FeAuO<sub>3</sub> in C2/m by HSE06 -> calculated direct gap E<sub>g</sub>^dir 1.98 eV, calculated E<sub>gap</sub> with SO coupling 1.99 eV
Rb<sub>3</sub>VF<sub>6</sub> in C2/m by HSE06 -> calculated direct gap E<sub>g</sub>^dir 3.71 eV
C<sub>3</sub>H<sub>18</sub>ClLaNO<sub>13</sub>P<sub>3</sub> in Cc by r2SCAN+rVV10 -> calculated direct gap E<sub>g</sub>^dir 6.17 eV
C<sub>12</sub>H<sub>13</sub>Cl<sub>3</sub>N<sub>4</sub>O in P-1 by HSE06 -> calculated direct gap E<sub>g</sub>^dir 2.81 eV, calculated E<sub>gap</sub> with SO coupling 2.60 eV
AgBiTeSe in P63mc by HSE06 -> calculated direct gap E<sub>g</sub>^dir 1.29 eV, calculated E<sub>gap</sub> with SO coupling 0.44 eV, calculated direct band gap with SOC 0.44 eV
Rb<sub>3</sub>TaBr<sub>2</sub>F<sub>6</sub> in C2/m by r2SCAN -> calculated direct gap E<sub>g</sub>^dir 3.57 eV, calculated E<sub>gap</sub> with SO coupling 3.36 eV
Cu2V3(P5TeO20)(PO4) in P1 by HSE06 -> calculated direct gap E<sub>g</sub>^dir 1.46 eV, calculated E<sub>gap</sub> with SO coupling 1.46 eV
(H<sub>3</sub>O)Cl in R3m by HSE06 -> calculated direct gap E<sub>g</sub>^dir 6.82 eV, calculated E<sub>gap</sub> with SO coupling 6.81 eV